DFT results

Fe2Ru9Ag in P4/mmm by rMS-RPBEl (remark: doubtful: it includes the strain energy of another functional's geometry) => formation enthalpy 0.30 eV per atom
Hg2Cd6S7Se in P3m1 by HSE06 (remark: doubtful: it includes the strain energy of another functional's geometry) => formation enthalpy -0.61 eV per atom
CdHg4Se3Te2 in Cm by PBEsol => formation enthalpy -0.23 eV per atom
CsRbSrH4 in Cmcm by rVV10 (remark: doubtful: it includes the strain energy of another functional's geometry) => formation enthalpy -0.40 eV per atom
VMnIrCo in Pmmm by N12 (remark: doubtful: it includes the strain energy of another functional's geometry) => formation enthalpy -0.29 eV per atom
HfTa2TiO8 in P2/m by LDA (remark: doubtful: it includes the strain energy of another functional's geometry) => formation enthalpy -3.37 eV per atom
Fe3Pt2PdNi2 in Pmmm by PBEsol => formation enthalpy -0.14 eV per atom
BaCeMn2O6 in P4/mmm by PBEsol => formation enthalpy -2.54 eV per atom
Fe2Pt2Ni3 in Cmmm by PBEsol => formation enthalpy -0.02 eV per atom
ordered In0.5Al0.5Bi in Amm2 by N12 (remark: doubtful: it includes the strain energy of another functional's geometry) => formation enthalpy 0.20 eV per atom
Zr3Pt2S7Se3 in P3m1 by rev-vdW-DF2 => formation enthalpy -1.14 eV per atom
Ir2Rh4Al3Sn3 in Pmmm by HSE06 => formation enthalpy -0.77 eV per atom